Simulation summary

## K$_2$O$_7$Rb$_2$V$_2$ (C2/m, #12)
r2SCAN results
electron band mass: 5.10 mₑ

## Ba$_3$Br$_8$Rb$_2$ (C2/m, #12)
r2SCAN+rVV10 results
electron band mass: 0.45 mₑ

## Br$_5$LaPr (P2$_1$/m, #11)
r2SCAN+rVV10 results
electron band mass: 2.30 mₑ

## AsSiTe$_3$ (R$\bar{3}$, #148)
r2SCAN+rVV10 results
electron band mass: 0.19 mₑ

## B$_{12}$CNaP (Ima2, #46)
r2SCAN results
electron band mass: 0.49 mₑ

## AuNa$_5$Sb$_2$ (R$\bar{3}$m, #166)
r2SCAN+rVV10 results
electron band mass: 0.50 mₑ

## Bi$_2$Mg$_4$RbSb (P4/mmm, #123)
r2SCAN+rVV10 results
electron band mass: 0.38 mₑ

## TlAg2IrCl6 (R-3)
r2SCAN+rVV10 results
electron band mass: 0.98 mₑ